Computed values

* Ce3SiS2 [#71]: r2SCAN+rVV10 density ρ 5.53 g/cc, formation energy with respect to competing phases 10 meV per atom, cohesive energy Ec 5.82 eV atom⁻¹
* NaBS2 [#167]: r2SCAN meta-GGA net magnetization 0.0 Bohr magnetons per atom
* CuVO3 (copper vanadium oxide) [#161]: HSE06 hybrid DFT calculated min. direct gap 1.42 eV
* ZnSnSbP(1 0 -1) slab [#9]: r2SCAN meta-GGA surface energy 0.6 J/m2
* Zr2CSe MAX phase: r2SCAN meta-GGA incompressibility 159 GPa
* Ba17GaCr12S36 (barium gallium chromium sulfide) [#1], (0 1 -1) surface: r2SCAN meta-GGA (remark: may be polar) surface energy 0.7 J/m2
* double perovskite Cs2BiCuCl6 [Fm-3m]: an optimally tuned hybrid with spin-orbit coupling calculated VBM–CBM gap 2.2 eV
* Zr-Cd-Zn compound ZrCdZn2 [#123], (1 1 1) surface: r2SCAN meta-GGA workfunction 3.9 eV
* Th-Ni-Al compound ThNiAl [#189], (10-10) surface: RPA, on RPBE's structures adsorption energy ΔE_ads of H at the random-phase approximation (RPA) level -0.75 eV
* Mo-Ni-Rh compound MoNi2Rh [#25]: r2SCAN meta-GGA incompressibility 264 GPa
* Pr-Rh-Sn compound PrRh2Sn4 [#62]: r2SCAN meta-GGA incompressibility 102 GPa
* Sc3Se2S [Immm]: r2SCAN meta-GGA shear elastic modulus 50 GPa, modulus of elasticity 126 GPa
* MgNb2O6 (magnesium niobium oxide) [#136], (1 1 0) surface: r2SCAN+rVV10 surface energy 1.2 J/m2
* PrNbO4 [C2/c]: HSE06 hybrid DFT (remark: 4f levels left out) calculated min. direct gap 5.35 eV
* TiAlGe [Cmcm], (111) surface: r2SCAN meta-GGA workfunction 4.2 eV
* Sr4Bi3 [I-43d], (100) surface: r2SCAN meta-GGA hydrogen adsorption energy calculated with the r²SCAN functional 0.204 eV, CO adsorption energy (r2SCAN) -0.66 eV, r²SCAN adsorption energy difference ΔE_H − ΔE_CO 0.86 eV